formula; space group; functional; range-separation parameter μ [Å⁻¹]
Cs2TlScF6; I4/m; a fit to the RPA's screening (on r2SCAN's bands); 1.30
MgSnN2; Pna21; a fit to the RPA's screening (on r2SCAN's bands); 1.31
cubic perovskite CsCaF3; Pm-3m, cubic; a fit to the RPA's screening (on r2SCAN's bands); 1.41
Li3AlP2; I-42d, tetragonal; a fit to the RPA's screening (on r2SCAN's bands); 1.17
Na2In2GeSe6; Cc; a fit to the RPA's screening (on r2SCAN's bands); 1.13
BeInAlS4; Pnma, orthorhombic; a fit to the RPA's screening (on r2SCAN's bands); 1.28
Ba2GaNbO6; Fm-3m, cubic; a fit to the RPA's screening (on r2SCAN's bands); 1.46
RaCd2P2; I4/mmm; a fit to the RPA's screening (on r2SCAN's bands); 1.26
ordered ZnTe0.75S0.25; I-42m, tetragonal; a fit to the RPA's screening (on r2SCAN's bands); 1.20
Cs2LuAlO4; I-4, tetragonal; a fit to the RPA's screening (on r2SCAN's bands); 1.31
anhydrite (CaSO4); Cmcm, orthorhombic; a fit to the RPA's screening (on r2SCAN's bands); 1.45
InGaSe2; R3m; a fit to the RPA's screening (on r2SCAN's bands); 1.18
GaNbO4; P-42_1m, tetragonal; a fit to the RPA's screening (on r2SCAN's bands); 1.45
Hg2P2Se6; C2/c, monoclinic; a fit to the RPA's screening (on r2SCAN's bands); 1.17
Na2CN2; C2/m, monoclinic; a fit to the RPA's screening (on r2SCAN's bands); 1.32
Rb4SnCl6; R-3c, rhombohedral; a fit to the RPA's screening (on r2SCAN's bands); 1.21